Computed values

crystal  space group  case  method  remark  result
MnBa2TeO6  Fm-3m  +1.5% biaxial strain in the (001) plane, other dimensions held  HSE06  not the ground state; doubtful: two programs disagree under PBEsol  energy relative to the unstrained structure 5.204 meV atom⁻¹
CaNb2O6  C2/m  +1% biaxial strain in the (001) plane  LDA  -  energy relative to the unstrained structure 1.692 meV atom⁻¹; mean in-plane stress σ∥ (positive = tensile) 2.193 GPa
Al4NPAs2  P-42m  -1% biaxial strain in the (001) plane  GFN1-xTB (tight binding)  -  energy relative to the unstrained structure 1.212 meV atom⁻¹; mean in-plane stress σ∥ (positive = tensile) -1.026 GPa
BaZnO2  Cmcm  -1.5% biaxial strain in the (001) plane, other dimensions held  LDA  -  energy relative to the unstrained structure 6.900 meV atom⁻¹; mean in-plane stress σ∥ (positive = tensile) -4.918 GPa
Mg4Na2Cs2SbAs3  I4mm  -2.4% biaxial strain in the (001) plane  r2SCAN  -  energy relative to the unstrained structure 6.860 meV atom⁻¹; mean in-plane stress σ∥ (positive = tensile) -1.550 GPa
Li2O  Pnma  +1.6% uniaxial strain along [100]  rigid-ion Morse (force field)  -  energy relative to the unstrained structure 0.985 meV atom⁻¹; axial stress under uniaxial loading (tensile positive) 2.522 GPa
lithium copper scandium selenide LiCuSc2Se4  I-42m  +3.6% shear strain between [100] and [001]  vdW-DF2  -  energy relative to the unstrained structure 1.631 meV atom⁻¹; shearing stress 0.540 GPa
cesium iodide CsI2  C2/m  +2.25% shear strain between [010] and [100]  LDA  -  energy relative to the unstrained structure 0.212 meV atom⁻¹; shearing stress 0.062 GPa
intermetallic MgLaCu2  Fm-3m  +3.6% biaxial strain in the (111) plane, other dimensions held  r2SCAN  doubtful  energy relative to the unstrained structure 16.62 meV atom⁻¹
beryllium cadmium zinc sulfide BeCdZn2S4  R3m  -3% biaxial strain in the (0001) plane  MACE-MPA-0 (machine-learned potential)  -  energy relative to the unstrained structure 15.40 meV atom⁻¹; mean in-plane stress σ∥ (positive = tensile) -4.242 GPa
half-Heusler RuNbSb  F-43m  -1.2% biaxial strain in the (001) plane  PBEsol  -  energy relative to the unstrained structure 5.206 meV atom⁻¹; mean in-plane stress σ∥ (positive = tensile) -3.499 GPa
B3P2Sb  P3m1  -0.5% biaxial strain in the (0001) plane  r2SCAN  -  energy relative to the unstrained structure 0.848 meV atom⁻¹; mean in-plane stress σ∥ (positive = tensile) -1.856 GPa
BN  F-43m  +2.4% uniaxial strain along [001], other dimensions held  PBEsol  -  energy relative to the unstrained structure 7.551 meV atom⁻¹; axial stress under uniaxial loading (tensile positive) 18.60 GPa
GaInSSe  Cm  -0.75% biaxial strain in the (001) plane  MACE-MPA-0+D3(BJ) (machine-learned potential)  -  energy relative to the unstrained structure 0.322 meV atom⁻¹; mean in-plane stress σ∥ (positive = tensile) -0.275 GPa
CaB2HfO6  R-3c  -3.6% biaxial strain in the (0001) plane  r²SCAN+SOC  -  energy relative to the unstrained structure 24.85 meV atom⁻¹; mean in-plane stress σ∥ (positive = tensile) -9.943 GPa
Zn3CdSe3Te  Cm  +1.5% uniaxial strain along [001]  Stillinger-Weber (force field)  -  energy relative to the unstrained structure 1.488 meV atom⁻¹; axial stress under uniaxial loading (tensile positive) 1.245 GPa
beryllium mercury sulfide BeHgS2  Cm  +1.5% biaxial strain in the (001) plane, other dimensions held  PET-OMat-S (machine-learned potential)  -  energy relative to the unstrained structure 3.867 meV atom⁻¹; mean in-plane stress σ∥ (positive = tensile) 2.035 GPa
MgCd3Te4  Pmm2  +2.4% shear strain between [001] and [010]  PBEsol  -  energy relative to the unstrained structure 1.134 meV atom⁻¹; shearing stress 0.447 GPa
CdI2-type NiO2  -  +0.75% uniaxial strain along [1-100]  LDA  -  energy relative to the unstrained structure 0.505 meV atom⁻¹; axial stress under uniaxial loading (tensile positive) 2.508 GPa
Zn2K3RbAs2H2  Pm  -3.6% uniaxial strain along [001], other dimensions held  LDA  -  energy relative to the unstrained structure 2.854 meV atom⁻¹; axial stress under uniaxial loading (tensile positive) -1.059 GPa
Cs2SeF2Cl4  I4/mmm  +1.5% uniaxial strain along [110]  PBEsol  -  energy relative to the unstrained structure 0.250 meV atom⁻¹; axial stress under uniaxial loading (tensile positive) 0.189 GPa
A15 V3Si  Pm-3n  -1% uniaxial strain along [110]  PET-MAD-S 1.6 (machine-learned potential)  -  energy relative to the unstrained structure 0.910 meV atom⁻¹; axial stress under uniaxial loading (tensile positive) -2.231 GPa
hexagonal GeO2  -  +6.75% shear strain between [1-100] and [11-20]  r2SCAN  -  energy relative to the unstrained structure 3.791 meV atom⁻¹; shearing stress 1.342 GPa
Li4Se3S  P3m1  +5.4% shear strain between [0001] and [11-20]  BLYP  -  energy relative to the unstrained structure 0.065 meV atom⁻¹; shearing stress 0.111 GPa
lutetium copper oxide LuCuO2  R-3m  +2% biaxial strain in the (10-10) plane  BLYP  -  energy relative to the unstrained structure 8.889 meV atom⁻¹; mean in-plane stress σ∥ (positive = tensile) 4.559 GPa
In2CdGeSbAs3  Cm  +0.75% uniaxial strain along [010]  r2SCAN  -  energy relative to the unstrained structure 0.350 meV atom⁻¹; axial stress under uniaxial loading (tensile positive) 0.521 GPa
intermetallic CaScCu2Pb2  P-3m1  +1% biaxial strain in the (0001) plane  LDA  doubtful  energy relative to the unstrained structure 1.591 meV atom⁻¹
BaAl2O4  P6322  +1.5% uniaxial strain along [1-100]  PET-MAD-S 1.6+D3(BJ) (machine-learned potential)  -  energy relative to the unstrained structure 1.140 meV atom⁻¹; axial stress under uniaxial loading (tensile positive) 1.649 GPa
BeCd3S2Se2  R3m  -0.5% biaxial strain in the (10-10) plane  PBEsol  -  energy relative to the unstrained structure 0.340 meV atom⁻¹; mean in-plane stress σ∥ (positive = tensile) -0.464 GPa
Zn4InGaO7  P63/mmc  +2% uniaxial strain along [1-100]  r2SCAN  -  energy relative to the unstrained structure 2.169 meV atom⁻¹; axial stress under uniaxial loading (tensile positive) 2.998 GPa
cubic Cu3N  -  +3% uniaxial strain along [111]  OFR2  -  energy relative to the unstrained structure 1.915 meV atom⁻¹; axial stress under uniaxial loading (tensile positive) 1.649 GPa
barium antimonide Ba2Sb  I4/mmm  -1.5% uniaxial strain along [110], other dimensions held  r2SCAN  -  energy relative to the unstrained structure 1.408 meV atom⁻¹; axial stress under uniaxial loading (tensile positive) -0.710 GPa